Crystal; Symmetry; Theory; Result
Pb3SnTe4; R-3m; r2SCAN+rVV10; enthalpy of formation -0.43 eV per atom
K2PbIn2O6; C2/m; DFT-r2SCAN; average volume per atom 16.1 Å³/atom
AuSr₂NaO₄; P4/mmm; DFT-r2SCAN; "ρ 6.46 g/cm³; E_hull (compound itself excluded from the hull) -23 meV/atom; E_coh per atom 4.43 eV per atom"
BaB₂C₄; Ama2; DFT-r2SCAN; computed band gap Eg 0.19 eV
SbBO₄; I4̄; DFT-HSE06; average volume per atom 13.4 Å³/atom
NaSrBN2; Aem2; DFT-HSE06; computed direct band gap 3.63 eV
Na₂NO₃Cl; P2/c; r2SCAN+rVV10; E_hull (compound itself excluded from the hull) 30 meV/atom
BeRaO₂; Cmce; DFT-HSE06; computed direct band gap 5.41 eV